amorphous InGaZnO4 (cooled at 270 K/ps), O vacancy (charge +1; the missing O was bonded to 1 In, 1 Ga and 2 Zn; nearest metals Ga at 1.7 Å, In at 2.4 Å, Zn at 2.4 Å, Zn at 2.9 Å and Zn at 3.4 Å) / HSE06 (remark: not checked against measurements; a learned potential made the glass; the structure isn't a minimum in HSE06) / energy of charge state q minus the mean energy of states q−1 and q+1 (q is never stable when positive): 1.30 eV
Ga₂O₃ in the amorphous state, O vacancy holding one H (charge 0; as H on metal; the missing O was bonded to 3 Ga; nearest metals Ga at 1.6 Å, Ga at 2.0 Å, Ga at 2.1 Å, Ga at 3.3 Å and Ga at 3.4 Å) / HSE06 (remark: not checked against measurements; a learned potential made the glass) / energy of charge state q minus the mean energy of states q−1 and q+1 (q is never stable when positive): 0.80 eV
amorphous Ga-Zn oxide (Ga:Zn = 1:1), O vacancy (charge +1; the missing O was bonded to 2 Ga and 1 Zn; nearest metals Ga at 1.9 Å, Zn at 1.9 Å, Ga at 2.5 Å, Zn at 3.0 Å and Ga at 3.4 Å) / HSE06 (remark: not checked against measurements; a learned potential made the glass) / energy of charge state q minus the mean energy of states q−1 and q+1 (q is never stable when positive): 2.28 eV
amorphous oxide of Ga and Zn in the atomic ratio 5:1, O vacancy holding one H (charge 0; as H on metal; the missing O was bonded to 3 Ga; nearest metals Ga at 1.8 Å, Ga at 1.9 Å, Ga at 2.3 Å, Ga at 2.9 Å and Ga at 3.3 Å) / HSE06 (remark: not checked against measurements; a learned potential made the glass) / energy of charge state q minus the mean energy of states q−1 and q+1 (q is never stable when positive): 1.34 eV
amorphous In-Ga oxide (In:Ga = 1:1), O vacancy (charge +1; the missing O was bonded to 3 In; nearest metals In at 2.0 Å, In at 2.1 Å, In at 2.5 Å, Ga at 3.4 Å and In at 3.4 Å) / HSE06 (remark: not checked against measurements; a learned potential made the glass) / energy of charge state q minus the mean energy of states q−1 and q+1 (q is never stable when positive): 1.13 eV
non-crystalline In–Ga–Zn oxide with [In]:[Ga]:[Zn] = 2:1:2, O vacancy (charge +1; the missing O was bonded to 1 In and 3 Zn; nearest metals Zn at 1.5 Å, Zn at 2.1 Å, In at 2.5 Å, Zn at 3.5 Å and Ga at 3.6 Å) / HSE06 (remark: not checked against measurements; a learned potential made the glass; it may ionize in a larger cell) / energy of charge state q minus the mean energy of states q−1 and q+1 (q is never stable when positive): 0.62 eV
amorphous In-Zn oxide (In:Zn = 1:1), O vacancy (charge +1; the missing O was bonded to 1 In and 3 Zn; nearest metals In at 1.7 Å, Zn at 2.2 Å, Zn at 2.4 Å, Zn at 2.9 Å and Zn at 3.3 Å) / HSE06 (remark: not checked against measurements; a learned potential made the glass; it may ionize in a larger cell) / energy of charge state q minus the mean energy of states q−1 and q+1 (q is never stable when positive): 0.40 eV
amorphous oxide of In and Ga in the atomic ratio 1:5, O vacancy holding one H (charge 0; as H on metal; the missing O was bonded to 3 Ga; nearest metals Ga at 1.6 Å, Ga at 1.9 Å, Ga at 2.3 Å, Ga at 3.4 Å and Ga at 3.6 Å) / HSE06 (remark: not checked against measurements; a learned potential made the glass) / energy of charge state q minus the mean energy of states q−1 and q+1 (q is never stable when positive): 0.99 eV
non-crystalline In–Ga–Zn oxide with [In]:[Ga]:[Zn] = 1:1:2, O vacancy holding one H (charge 0; as H on metal; the missing O was bonded to 1 In and 2 Zn; nearest metals In at 1.6 Å, Zn at 2.2 Å, Zn at 2.4 Å, Zn at 3.1 Å and Ga at 3.4 Å) / HSE06 (remark: not checked against measurements; a learned potential made the glass; it may ionize in a larger cell) / energy of charge state q minus the mean energy of states q−1 and q+1 (q is never stable when positive): 0.75 eV
non-crystalline In–Ga–Zn oxide with [In]:[Ga]:[Zn] = 2:3:1, O vacancy (charge +1; the missing O was bonded to 2 In, 1 Ga and 1 Zn; nearest metals Zn at 1.6 Å, In at 1.9 Å, In at 2.4 Å, Ga at 2.6 Å and Ga at 3.7 Å) / HSE06 (remark: not checked against measurements; a learned potential made the glass; it may ionize in a larger cell) / energy of charge state q minus the mean energy of states q−1 and q+1 (q is never stable when positive): 0.21 eV
amorphous Ga-Zn oxide (Ga:Zn = 2:1), O vacancy (charge +1; the missing O was bonded to 2 Ga and 1 Zn; nearest metals Ga at 1.9 Å, Zn at 2.3 Å, Ga at 2.4 Å, Ga at 2.9 Å and Ga at 3.3 Å) / HSE06 (remark: not checked against measurements; a learned potential made the glass) / energy of charge state q minus the mean energy of states q−1 and q+1 (q is never stable when positive): 0.84 eV
amorphous In-Ga-Zn oxide (In:Ga:Zn = 5:1:6), O vacancy (charge +1; the missing O was bonded to 1 In and 2 Zn; nearest metals Zn at 1.9 Å, Zn at 1.9 Å, In at 2.3 Å, Zn at 2.8 Å and Zn at 3.1 Å) / HSE06 (remark: not checked against measurements; a learned potential made the glass; it may ionize in a larger cell) / energy of charge state q minus the mean energy of states q−1 and q+1 (q is never stable when positive): 0.65 eV
amorphous In-Ga-Zn oxide (In:Ga:Zn = 2:1:3), O vacancy holding one H (charge 0; as H on metal; the missing O was bonded to 2 In, 1 Ga and 1 Zn; nearest metals Zn at 2.1 Å, In at 2.2 Å, In at 2.2 Å, Ga at 2.2 Å and Zn at 3.4 Å) / HSE06 (remark: not checked against measurements; a learned potential made the glass) / energy of charge state q minus the mean energy of states q−1 and q+1 (q is never stable when positive): 2.00 eV
non-crystalline In–Ga–Zn oxide with [In]:[Ga]:[Zn] = 1:2:1, O vacancy holding one H (charge 0; as H on metal; the missing O was bonded to 1 In and 2 Ga; nearest metals Ga at 1.9 Å, Ga at 1.9 Å, Zn at 3.0 Å, Ga at 3.1 Å and Ga at 3.2 Å) / HSE06 (remark: not checked against measurements; a learned potential made the glass) / energy of charge state q minus the mean energy of states q−1 and q+1 (q is never stable when positive): 0.96 eV
non-crystalline In–Ga–Zn oxide with [In]:[Ga]:[Zn] = 5:1:3, O vacancy (charge +1; the missing O was bonded to 2 In, 1 Ga and 1 Zn; nearest metals In at 2.1 Å, Zn at 2.3 Å, In at 2.6 Å, In at 3.2 Å and Ga at 3.2 Å) / HSE06 (remark: not checked against measurements; a learned potential made the glass; it may ionize in a larger cell) / energy of charge state q minus the mean energy of states q−1 and q+1 (q is never stable when positive): 0.94 eV
amorphous In-Ga-Zn oxide (In:Ga:Zn = 4:2:3), O vacancy (charge +1; the missing O was bonded to 2 In and 1 Ga; nearest metals Ga at 1.7 Å, In at 2.0 Å, In at 2.1 Å, In at 3.1 Å and Ga at 3.2 Å) / HSE06 (remark: not checked against measurements; a learned potential made the glass) / energy of charge state q minus the mean energy of states q−1 and q+1 (q is never stable when positive): 1.27 eV
non-crystalline In–Ga–Zn oxide with [In]:[Ga]:[Zn] = 1:3:2, O vacancy (charge +1; the missing O was bonded to 2 In, 1 Ga and 1 Zn; nearest metals In at 1.7 Å, Ga at 1.8 Å, Zn at 2.6 Å, In at 2.6 Å and Ga at 3.7 Å) / HSE06 (remark: not checked against measurements; a learned potential made the glass) / energy of charge state q minus the mean energy of states q−1 and q+1 (q is never stable when positive): 0.98 eV
non-crystalline In–Ga–Zn oxide with [In]:[Ga]:[Zn] = 1:1:4, O vacancy (charge +1; the missing O was bonded to 1 Ga and 2 Zn; nearest metals Ga at 1.7 Å, Zn at 1.9 Å, Zn at 2.8 Å, Ga at 3.3 Å and Zn at 3.4 Å) / HSE06 (remark: not checked against measurements; a learned potential made the glass) / energy of charge state q minus the mean energy of states q−1 and q+1 (q is never stable when positive): 1.57 eV
non-crystalline In–Ga–Zn oxide with [In]:[Ga]:[Zn] = 3:1:1, O vacancy holding one H (charge 0; as H on metal; the missing O was bonded to 3 In and 1 Ga; nearest metals Ga at 1.6 Å, In at 2.3 Å, In at 2.5 Å, In at 3.6 Å and Ga at 3.8 Å) / HSE06 (remark: not checked against measurements; a learned potential made the glass; it may ionize in a larger cell) / energy of charge state q minus the mean energy of states q−1 and q+1 (q is never stable when positive): 1.27 eV
non-crystalline In–Ga–Zn oxide with [In]:[Ga]:[Zn] = 1:4:1, O vacancy (charge +1; the missing O was bonded to 1 In and 2 Ga; nearest metals In at 1.4 Å, Ga at 1.8 Å, Ga at 3.2 Å, Ga at 3.3 Å and Ga at 3.4 Å) / HSE06 (remark: not checked against measurements; a learned potential made the glass) / energy of charge state q minus the mean energy of states q−1 and q+1 (q is never stable when positive): 1.29 eV
amorphous oxide of In and Ga in the atomic ratio 1:2, O vacancy (charge +1; the missing O was bonded to 2 In and 1 Ga; nearest metals Ga at 1.7 Å, In at 2.0 Å, In at 2.3 Å, Ga at 3.4 Å and Ga at 3.4 Å) / HSE06 (remark: not checked against measurements; a learned potential made the glass) / energy of charge state q minus the mean energy of states q−1 and q+1 (q is never stable when positive): 0.45 eV
amorphous oxide of In and Zn in the atomic ratio 5:1, O vacancy holding two H (charge +1; as two H on metals; the missing O was bonded to 4 In and 1 Zn; nearest metals Zn at 1.9 Å, In at 2.4 Å, In at 2.6 Å, In at 2.8 Å and In at 2.8 Å) / HSE06 (remark: not checked against measurements; a learned potential made the glass; the structure isn't a minimum in HSE06) / energy of charge state q minus the mean energy of states q−1 and q+1 (q is never stable when positive): 2.23 eV
amorphous In-Zn oxide (In:Zn = 1:3), O vacancy holding two H (charge +1; as two H on metals; the missing O was bonded to 1 In and 3 Zn; nearest metals Zn at 1.9 Å, Zn at 2.1 Å, Zn at 2.2 Å, In at 2.4 Å and Zn at 3.0 Å) / HSE06 (remark: not checked against measurements; a learned potential made the glass; the structure isn't a minimum in HSE06) / energy of charge state q minus the mean energy of states q−1 and q+1 (q is never stable when positive): 2.25 eV
non-crystalline In–Ga–Zn oxide with [In]:[Ga]:[Zn] = 3:2:1, O vacancy (charge +1; the missing O was bonded to 3 In and 1 Ga; nearest metals Ga at 1.5 Å, In at 1.9 Å, In at 2.3 Å, In at 2.9 Å and Ga at 3.7 Å) / HSE06 (remark: not checked against measurements; a learned potential made the glass) / energy of charge state q minus the mean energy of states q−1 and q+1 (q is never stable when positive): 0.84 eV